Computed values

Calculations on SrCeH4 in P4/mmm with DFT-PBEsol yield a shear modulus of 30 GPa and a Young's modulus of 75 GPa.
With DFT (r2SCAN), we obtain for Sr₂CoRuO₆ in C2/m a shear modulus of 73 GPa and a Young's modulus of 190 GPa.
Calculations on Cd₂OTe in I4̄2d with r2SCAN+rVV10 yield a shear modulus of 14 GPa and a Young's modulus of 39 GPa.
With DFT (r2SCAN), we obtain for Na₂BaCuV₂O₈ in C2/c a shear modulus of 33.8 GPa and a Young's modulus of 88 GPa.
With DFT (r2SCAN), we obtain for Sr₂Zn₃Si in Imm2 a shear modulus of 24 GPa and a Young's modulus of 61 GPa.
Calculations on SrGeN in P4/nmm with DFT (r2SCAN) yield a shear modulus of 30 GPa and a Young's modulus of 78 GPa.
Calculations on FePO4 in Cmcm with r2SCAN+U yield a shear modulus of 73 GPa and a Young's modulus of 180 GPa.
With DFT (r2SCAN), we obtain for RbNaCdO₂ in C2/c a shear modulus of 14 GPa and a Young's modulus of 40 GPa.
Calculations on Y₃Ni₆Al₂ in Im3̄m with DFT (r2SCAN) yield a shear modulus of 56 GPa and a Young's modulus of 144 GPa.
Calculations on K2NaInSb2 in Cmce with r2SCAN+rVV10 yield a shear modulus of 13 GPa and a Young's modulus of 34 GPa.
Calculations on bcc molybdenum with DFT (r2SCAN) yield a shear modulus of 127 GPa and a Young's modulus of 330 GPa. Measurements on it find a shear modulus of 122 GPa (bcc) and a Young's modulus of 324 GPa (bcc, 298 K).
Calculations on La₃Si₂ in P4/mbm with DFT-PBEsol yield a shear modulus of 25 GPa and a Young's modulus of 66 GPa.
With DFT (r2SCAN), we obtain for ScPd5Al2 in I4/mmm a shear modulus of 73 GPa and a Young's modulus of 189.7 GPa.
Calculations on forsterite (magnesium orthosilicate) in Pnma with r2SCAN+rVV10 yield a shear modulus of 86 GPa and a Young's modulus of 212 GPa. As measured, Mg2SiO4 (Pnma) has a shear modulus of 80 GPa (olivine) and a Young's modulus of 201 GPa (orthorhombic, polycrystal, 293 K, isotropic average from single-crystal data).
Calculations on K₂HfTeO₆ in R3 (NSP calculation) with DFT (r2SCAN) yield a shear modulus of 33.2 GPa and a Young's modulus of 86.5 GPa.
With r2SCAN+rVV10, we obtain for HgCdTe2 in R3m a shear modulus of 13 GPa and a Young's modulus of 36 GPa.
With DFT (r2SCAN), we obtain for Mn5Ga3 in Cmmm a shear modulus of 55 GPa and a Young's modulus of 135 GPa.
With DFT (r2SCAN), we obtain for La₁₂Co₅In in Immm a shear modulus of 14 GPa and a Young's modulus of 38.5 GPa.
With r2SCAN+rVV10, we obtain for rock-salt SrTe in Fm-3m a shear modulus of 23 GPa and a Young's modulus of 58 GPa.
Calculations on Mn₂Si in P6₃/mmc with DFT (r2SCAN) yield a shear modulus of 82 GPa and a Young's modulus of 210 GPa.
Calculations on ScMn₆Ge₆ in P6/mmm with DFT (r2SCAN) yield a shear modulus of 101 GPa and a Young's modulus of 244 GPa.
With r2SCAN+rVV10, we obtain for Sc₄Bi₃Se in Cmmm a shear modulus of 42 GPa and a Young's modulus of 105 GPa.
Calculations on erbium chromite in Pnma with r2SCAN+U yield a shear modulus of 109 GPa and a Young's modulus of 279 GPa.
With DFT (r2SCAN), we obtain for Mn5Co2 in R-3m a shear modulus of 53 GPa and a Young's modulus of 138 GPa.